{"compound": "aluminum-doped HfO₂, monoclinic P21/c polymorph, 6.25% cation-site substitution, 1.56% of O sites vacant as compensation", "system": "Hf₃₀Al₂O₆₃ SQS supercell, one configuration, matched to the polar phase's (001) plane at +2% biaxial strain, own lowest-energy orientation", "method": "r²SCAN", "remark": "not checked against measurements", "min(a_pc, b_pc, c_pc) [Å]": 5.111, "intermediate-length cell edge in the pseudocubic setting [Å]": 5.113, "longest edge of the pseudocubic cell [Å]": 5.349}
{"compound": "antipolar orthorhombic (Pbca) Hf0.5Zr0.5O2 with Dy on 18.8% of the cation sites and compensating vacancies on 4.69% of the O sites", "system": "stress-free, one quasi-random Hf13Zr13Dy6O61 cell", "method": "r2SCAN+rVV10", "remark": "not checked against measurements; the antipolar phase is strongly distorted; a more distorted form of the stress-free antipolar phase is lower", "min(a_pc, b_pc, c_pc) [Å]": 5.102, "intermediate-length cell edge in the pseudocubic setting [Å]": 5.148, "longest edge of the pseudocubic cell [Å]": 5.224}
{"compound": "t-phase (P42/nmc) ZrO₂ with 12.5% Ge substitution on the cation sublattice in a clustered, adjacent-site configuration", "system": "fully relaxed Zr₂₈Ge₄O₆₄ supercell", "method": "r2SCAN+rVV10", "remark": "not checked against measurements", "min(a_pc, b_pc, c_pc) [Å]": 5.043, "intermediate-length cell edge in the pseudocubic setting [Å]": 5.049, "longest edge of the pseudocubic cell [Å]": 5.220}
{"compound": "antipolar orthorhombic (Pbca) Hf₀.₅Zr₀.₅O₂ doped with 6.25 cat.% Ga, charge-compensated by oxygen vacancies on 1.56% of the O sites", "system": "Hf₁₅Zr₁₅Ga₂O₆₃ SQS supercell, one configuration, matched to the polar phase's (111) plane at +2% biaxial strain, own lowest-energy orientation", "method": "GGA-PBEsol", "remark": "not checked against measurements", "min(a_pc, b_pc, c_pc) [Å]": 5.045, "intermediate-length cell edge in the pseudocubic setting [Å]": 5.097, "longest edge of the pseudocubic cell [Å]": 5.254}
{"compound": "monoclinic (P21/c) ZrO2 with Si on 6.25% of the cation sites", "system": "clamped to the polar phase's (001) plane at -3% biaxial strain, in its own lowest orientation, one quasi-random Zr30Si2O64 cell", "method": "r²SCAN", "remark": "not checked against measurements", "min(a_pc, b_pc, c_pc) [Å]": 4.908, "intermediate-length cell edge in the pseudocubic setting [Å]": 5.168, "longest edge of the pseudocubic cell [Å]": 5.441}
{"compound": "antipolar orthorhombic (Pbca) HfO₂ doped with 3.12 cat.% Ba, charge-compensated by oxygen vacancies on 1.56% of the O sites", "system": "Hf₃₁BaO₆₃ SQS supercell, one configuration, matched to the polar phase's (001) plane at -3% biaxial strain, own lowest-energy orientation", "method": "r2SCAN+rVV10", "remark": "not checked against measurements", "min(a_pc, b_pc, c_pc) [Å]": 4.869, "intermediate-length cell edge in the pseudocubic setting [Å]": 5.095, "longest edge of the pseudocubic cell [Å]": 5.289}
{"compound": "Ca-doped, O-deficient tetragonal Hf₀.₅Zr₀.₅O₂ (P42/nmc) with Ca on 3.12% of cation sites and compensating vacancies on 1.56% of O sites", "system": "Zr₁₆Hf₁₅CaO₆₃ SQS supercell, one configuration, matched to the polar phase's (111) plane at -3% biaxial strain, own lowest-energy orientation", "method": "r²SCAN", "remark": "not checked against measurements; the tetragonal cell is distorted, and is tetragonal only on average", "min(a_pc, b_pc, c_pc) [Å]": 5.133, "intermediate-length cell edge in the pseudocubic setting [Å]": 5.143, "longest edge of the pseudocubic cell [Å]": 5.282}
{"compound": "Ba-doped, O-deficient tetragonal Hf₀.₅Zr₀.₅O₂ (P42/nmc) with Ba on 3.12% of cation sites and compensating vacancies on 1.56% of O sites", "system": "Zr₁₆Hf₁₅BaO₆₃ SQS supercell, one configuration, matched to the polar phase's (111) plane at -2% biaxial strain, own lowest-energy orientation", "method": "r²SCAN", "remark": "not checked against measurements; the tetragonal cell is distorted, and is tetragonal only on average", "min(a_pc, b_pc, c_pc) [Å]": 5.140, "intermediate-length cell edge in the pseudocubic setting [Å]": 5.145, "longest edge of the pseudocubic cell [Å]": 5.242}
{"compound": "monoclinic (P21/c) HfO2 with Mn on 3.12% of the cation sites and compensating vacancies on 1.56% of the O sites", "system": "stress-free, one quasi-random Hf31MnO63 cell", "method": "DFT-LDA", "remark": "not checked against measurements", "min(a_pc, b_pc, c_pc) [Å]": 5.057, "intermediate-length cell edge in the pseudocubic setting [Å]": 5.131, "longest edge of the pseudocubic cell [Å]": 5.224}
{"compound": "Sr-doped, O-deficient tetragonal Hf₀.₅Zr₀.₅O₂ (P42/nmc) with Sr on 6.25% of cation sites and compensating vacancies on 3.12% of O sites", "system": "Hf₁₅Zr₁₅Sr₂O₆₂ SQS supercell, one configuration, matched to the polar phase's (111) plane at +2% biaxial strain, own lowest-energy orientation", "method": "DFT-LDA", "remark": "not checked against measurements; the tetragonal cell is distorted, and is tetragonal only on average", "min(a_pc, b_pc, c_pc) [Å]": 5.070, "intermediate-length cell edge in the pseudocubic setting [Å]": 5.129, "longest edge of the pseudocubic cell [Å]": 5.130}
{"compound": "monoclinic (P21/c) HfO2 with Sr on 3.12% of the cation sites and compensating vacancies on 1.56% of the O sites", "system": "clamped to the polar phase's (111) plane at +1% biaxial strain, in its own lowest orientation, one quasi-random Hf31SrO63 cell", "method": "r²SCAN", "remark": "not checked against measurements", "min(a_pc, b_pc, c_pc) [Å]": 4.936, "intermediate-length cell edge in the pseudocubic setting [Å]": 5.108, "longest edge of the pseudocubic cell [Å]": 5.298}
{"compound": "beryllium-doped HfO₂, monoclinic P21/c polymorph, 9.38% cation-site substitution, 4.69% of O sites vacant as compensation", "system": "σ = 0, single SQS configuration, Hf₂₉Be₃O₆₁", "method": "GGA-PBEsol", "remark": "not checked against measurements", "min(a_pc, b_pc, c_pc) [Å]": 5.103, "intermediate-length cell edge in the pseudocubic setting [Å]": 5.144, "longest edge of the pseudocubic cell [Å]": 5.279}
{"compound": "Mg-doped, O-deficient tetragonal HfO₂ (P42/nmc) with Mg on 3.12% of cation sites and compensating vacancies on 1.56% of O sites", "system": "Hf₃₁MgO₆₃ SQS supercell, one configuration, matched to the polar phase's (001) plane at -3% biaxial strain, own lowest-energy orientation", "method": "GGA-PBEsol", "remark": "not checked against measurements; the tetragonal cell is distorted, and is tetragonal only on average", "min(a_pc, b_pc, c_pc) [Å]": 4.865, "intermediate-length cell edge in the pseudocubic setting [Å]": 5.064, "longest edge of the pseudocubic cell [Å]": 5.228}
{"compound": "monoclinic (P21/c) ZrO2 with Ge on 6.25% of the cation sites", "system": "clamped to the polar phase's (001) plane at -1% biaxial strain, in its own lowest orientation, one quasi-random Zr30Ge2O64 cell", "method": "r2SCAN+rVV10", "remark": "not checked against measurements", "min(a_pc, b_pc, c_pc) [Å]": 4.992, "intermediate-length cell edge in the pseudocubic setting [Å]": 5.243, "longest edge of the pseudocubic cell [Å]": 5.313}
{"compound": "tetragonal (P42/nmc) Hf0.5Zr0.5O2 with Tm on 18.8% of the cation sites and compensating vacancies on 4.69% of the O sites", "system": "stress-free, one quasi-random Hf13Zr13Tm6O61 cell", "method": "r²SCAN", "remark": "not checked against measurements; nearer to cubic than to tetragonal", "min(a_pc, b_pc, c_pc) [Å]": 5.131, "intermediate-length cell edge in the pseudocubic setting [Å]": 5.133, "longest edge of the pseudocubic cell [Å]": 5.134}
{"compound": "(Ta, N)-codoped ZrO₂ in the antipolar Pbca structure (12.5% cation and 6.25% anion substitution, respectively)", "system": "σ = 0, single SQS configuration, Zr₂₈Ta₄O₆₀N₄", "method": "r2SCAN+rVV10", "remark": "not checked against measurements", "min(a_pc, b_pc, c_pc) [Å]": 5.011, "intermediate-length cell edge in the pseudocubic setting [Å]": 5.074, "longest edge of the pseudocubic cell [Å]": 5.242}
{"compound": "ZrO₂:Al,Ge (antipolar Pbca, Al = 12.5% of cations, Ge = 6.25% of cations, compensating V_O = 3.12% of O sites)", "system": "σ = 0, single SQS configuration, Zr₂₆Al₄Ge₂O₆₂", "method": "GGA-PBEsol", "remark": "not checked against measurements", "min(a_pc, b_pc, c_pc) [Å]": 4.984, "intermediate-length cell edge in the pseudocubic setting [Å]": 5.057, "longest edge of the pseudocubic cell [Å]": 5.199}
{"compound": "tetragonal P42/nmc ZrO₂ with La and Nb substituting 6.25% and 6.25% of the cations, respectively", "system": "Zr₂₈La₂Nb₂O₆₄ SQS supercell, one configuration, matched to the polar phase's (001) plane at -2% biaxial strain, own lowest-energy orientation", "method": "r²SCAN", "remark": "not checked against measurements", "min(a_pc, b_pc, c_pc) [Å]": 5.006, "intermediate-length cell edge in the pseudocubic setting [Å]": 5.206, "longest edge of the pseudocubic cell [Å]": 5.268}
{"compound": "Zn-doped, O-deficient tetragonal Hf₀.₅Zr₀.₅O₂ (P42/nmc) with Zn on 3.12% of cation sites and compensating vacancies on 1.56% of O sites", "system": "Zr₁₆Hf₁₅ZnO₆₃ SQS supercell, one configuration, matched to the polar phase's (111) plane at -2% biaxial strain, own lowest-energy orientation", "method": "r2SCAN+rVV10", "remark": "not checked against measurements; the tetragonal cell is distorted, and is tetragonal only on average", "min(a_pc, b_pc, c_pc) [Å]": 5.070, "intermediate-length cell edge in the pseudocubic setting [Å]": 5.082, "longest edge of the pseudocubic cell [Å]": 5.221}
{"compound": "antipolar orthorhombic (Pbca) HfO₂ doped with 6.25 cat.% Yb, charge-compensated by oxygen vacancies on 1.56% of the O sites", "system": "σ = 0, single SQS configuration, Hf₃₀Yb₂O₆₃", "method": "r²SCAN", "remark": "not checked against measurements", "min(a_pc, b_pc, c_pc) [Å]": 5.019, "intermediate-length cell edge in the pseudocubic setting [Å]": 5.088, "longest edge of the pseudocubic cell [Å]": 5.240}
{"compound": "antipolar orthorhombic (Pbca) HfO₂ doped with 12.5 cat.% B, charge-compensated by oxygen vacancies on 3.12% of the O sites", "system": "σ = 0, single SQS configuration, Hf₂₈B₄O₆₂", "method": "r²SCAN", "remark": "not checked against measurements", "min(a_pc, b_pc, c_pc) [Å]": 5.017, "intermediate-length cell edge in the pseudocubic setting [Å]": 5.082, "longest edge of the pseudocubic cell [Å]": 5.199}
{"compound": "polar orthorhombic ZrO₂ (space group 29) with cation-site Sc at 6.25% and compensating O vacancies on 1.56% of the O sublattice", "system": "Zr₃₀Sc₂O₆₃ SQS supercell, one configuration, matched to the polar phase's (001) plane at 0% biaxial strain, own lowest-energy orientation", "method": "r2SCAN+rVV10", "remark": "not checked against measurements", "min(a_pc, b_pc, c_pc) [Å]": 5.060, "intermediate-length cell edge in the pseudocubic setting [Å]": 5.094, "longest edge of the pseudocubic cell [Å]": 5.260}
{"compound": "Mg-doped, O-deficient tetragonal ZrO₂ (P42/nmc) with Mg on 3.12% of cation sites and compensating vacancies on 1.56% of O sites", "system": "Zr₃₁MgO₆₃ SQS supercell, one configuration, matched to the polar phase's (111) plane at +1% biaxial strain, own lowest-energy orientation", "method": "r²SCAN", "remark": "not checked against measurements", "min(a_pc, b_pc, c_pc) [Å]": 5.108, "intermediate-length cell edge in the pseudocubic setting [Å]": 5.110, "longest edge of the pseudocubic cell [Å]": 5.232}
{"compound": "Al,Ta co-doped antipolar orthorhombic Pbca Hf₀.₅Zr₀.₅O₂ with 3.12% Al and 3.12% Ta on the cation sites", "system": "σ = 0, single SQS configuration, Hf₁₅Zr₁₅AlTaO₆₄", "method": "GGA-PBEsol", "remark": "not checked against measurements", "min(a_pc, b_pc, c_pc) [Å]": 4.994, "intermediate-length cell edge in the pseudocubic setting [Å]": 5.046, "longest edge of the pseudocubic cell [Å]": 5.214}